Simulation summary

## Rb2AuCl (R-3m, no. 166), S_Cl, 1 in 7
DFT (LDA) results
net spin moment of the cell: 1 μB
largest spin moment on one atom: 0.692 μB

## RbCdZrF7 (Cmcm), Bi substituting for Cd, 1 in 4
r2SCAN+D3(BJ)-ATM results
net spin moment of the cell: 1 μB
largest spin moment on one atom: 0.233 μB

## Ag2SO3 (P2_1/c, no. 14), Bi_S, 1 in 8
DFT-PBEsol results
remark: doubtful: the moment doesn't fit the electron count, so bands are partly filled on this k-mesh
net spin moment of the cell: 0.826 μB
largest spin moment on one atom: 0.088 μB

## Ba2CN2BrI (Cm, no. 8), S_N (site 1 of 2), 1 in 8
DFT-PBEsol results
net spin moment of the cell: 1 μB
largest spin moment on one atom: 0.099 μB

## cubic double perovskite Sr2AlTaO6, Gd_Ta, 1 in 4
N12 results
net spin moment of the cell: 5 μB
largest spin moment on one atom: 6.537 μB

## beta-GaSe, Ta_Se, 1 in 16
r2SCAN+D3(BJ) results
net spin moment of the cell: 1 μB
largest spin moment on one atom: 0.616 μB

## Ba2LaTaO6 (R-3, no. 148), Eu_La, 1 in 4
MVS results
net spin moment of the cell: 6 μB
largest spin moment on one atom: 5.914 μB

## Mg2HfSnO6 (R3, no. 146), Vac_Sn×, 40-atom cell
DFT (r2SCAN) results
net spin moment of the cell: 4 μB
largest spin moment on one atom: 0.730 μB

## NaAgTl2F6 (R3, no. 146), Cd_Tl (6-fold site), 1 in 6
DFT (r2SCAN) results
net spin moment of the cell: 1 μB
largest spin moment on one atom: 0.591 μB

## Ag2GeTe3 (Cc), Nb substituting for Ge, 1 in 6
DFT (LDA) results
remark: doubtful
net spin moment of the cell: 0.400 μB
largest spin moment on one atom: 0.153 μB

## YInSe3 (R3c), neutral Y vacancy, 30-atom cell
MVS results
net spin moment of the cell: 1 μB
largest spin moment on one atom: 0.328 μB

## alpha-Na2UO4, N_O (5-fold site), 12.5% N
AM05+U results
remark: doubtful
net spin moment of the cell: 1 μB